{"formula": "gas-phase ion-pair formation e⁻ + Mo(CO)5(PMe3) → Mo(CO)5⁻ + PMe3⁺ + e⁻", "xc": "PBE0-D3(BJ)//ωB97X-D3(BJ)", "remark": "not checked against measurements", "reaction threshold energy from thermochemistry at 0 K [eV]": 7.64}